First-principles data

Within DD-r2SCANH+SOC, BiSF (space group P3m1) is found to have a calculated minimum direct band gap of 1.789 eV. Within PBEsol, LaYTl2S4 (space group P2/m) (biaxial ε_∥ = +1.6%, (001) plane) is found to have a calculated minimum direct band gap of 1.721 eV.